{"formula": "cubic indium(III) nitride", "xc": "HSEsol", "computed lowest direct bandgap [eV]": 0.311, "observed": "band gap = 0.61 eV (zincblende, direct)"}
{"formula": "ScInN2", "sg": "Pm", "case": "-1.5% uniaxial strain along [100]", "xc": "AM05", "computed lowest direct bandgap [eV]": 1.501}
{"formula": "InAl3O6", "sg": "Pm", "xc": "DFT-LDA", "computed lowest direct bandgap [eV]": 1.820}
{"formula": "Mg2P2O7", "sg": "C2/m", "case": "on the lattice of Mg2As2O7", "xc": "HSE06@PBE", "computed lowest direct bandgap [eV]": 6.933}
{"formula": "Ca2AuN", "sg": "#225", "case": "at 5 GPa", "xc": "HSE06@PBE", "computed lowest direct bandgap [eV]": 1.271}
{"formula": "lonsdaleite (C)", "sg": "P63/mmc", "case": "at 6 GPa", "xc": "PBE0@PBE", "computed lowest direct bandgap [eV]": 7.011, "observed": "C (diamond, Fd-3m) at ambient pressure: smallest direct gap = 7.3 eV (Γ25'v to Γ15c)"}
{"formula": "Al2AsSb", "sg": "#160", "case": "+2% uniaxial strain along [11-20], other dimensions held", "xc": "PBE0", "computed lowest direct bandgap [eV]": 1.589}
{"formula": "Pb2HfZrO6", "sg": "Fm-3m", "xc": "mBJ", "computed lowest direct bandgap [eV]": 3.555}
{"formula": "Li2TaNbO6", "sg": "P4/m", "case": "at 10 GPa", "xc": "MS2", "computed lowest direct bandgap [eV]": 2.557}
{"formula": "wurtzite beryllium selenide", "sg": "#186", "xc": "HSE06@PBE", "computed lowest direct bandgap [eV]": 4.934, "observed": "BeSe (zincblende, F-43m): smallest direct gap = 5.5 eV (direct gap at zone centre)"}
{"formula": "GeSi2O6", "sg": "#5", "case": "-1% biaxial strain in the (001) plane", "xc": "mBJ", "computed lowest direct bandgap [eV]": 7.508}
{"formula": "In3AlP3Sb", "sg": "#25", "xc": "vdW-DF-cx", "computed lowest direct bandgap [eV]": 0.441}
{"formula": "SnSi4C2Ge3", "sg": "#8", "case": "-2% uniaxial strain along [001]", "xc": "GFN1-xTB (tight binding)", "remark": "doubtful: the gap is so narrow that the bands may be crossed or inverted", "computed lowest direct bandgap [eV]": 0.158}
{"formula": "Ca6N2PSb", "sg": "P4/mmm", "case": "on the lattice of Ca6N2PAs", "xc": "DFT (PBE)", "computed lowest direct bandgap [eV]": 0.475}
{"formula": "AlP", "sg": "R-3m", "case": "on the lattice of GaP", "xc": "rVV10", "computed lowest direct bandgap [eV]": 0.832, "observed": "unstrained AlP (phase not stated): smallest direct gap = 3.62 eV (77 K)"}
{"formula": "Sb2Te3 (antimony tritelluride)", "case": "two-dimensional (2D) nanosheet", "xc": "DFT (PBEsol)", "computed lowest direct bandgap [eV]": 0.767}